Simulation summary

TaNbTc₂ (110) in Fm3̄m, 9.0 Å thick film by GGA-PBE → average nearest-neighbor distance 2.676 angstrom, slab thickness d between the centres of the outermost atoms 6.702 angstrom, minimum interatomic distance 2.628 angstrom
Hf2ZrC3 in Immm, (001) surface, 9.9 Å film by PET-MAD-S 1.6 (machine-learned potential) → γ_surf 3.77 J/m^2
B₆P in R3̄m by PET-MAD-S 1.6+D3(BJ) (machine-learned potential) → atomic volume 8.6 Å³ per atom
CrFeTe₂ (010) in Imm2, 11.4 Å thick film by LDA → vacuum work function 4.82 eV
B11 TiAg in P4/nmm, (100) surface, 10.1 Å film by LDA → vacuum work function 3.99 eV
Rb2MnS2 in Ibam, neutral S vacancy, 30-atom cell by r²SCAN (remark: not the ground state) → total spin moment m_s of the cell 30 μB, maximum site-projected spin moment 4.237 μB
AlN in F-43m, (110) surface, 6.2 Å film by GGA-PBE → γ_surf 2.20 J/m^2
InGa3As2Sb2 in P3m1, (11-20) surface, 10.7 Å film by GGA-PBE → conduction band minimum below the vacuum level 4.13 eV